Co substitution for Ti at the (113) TB of C54 TiSi2, substituting on the most compressed Ti site, one solute atom per 0.72 nm², with a the shortest axis and c the longest
functional: r²SCAN
remark: not checked against measurements
E_seg vs. substitutional solute in bulk TiSi2 (E_seg < 0: segregation favored): -0.05 eV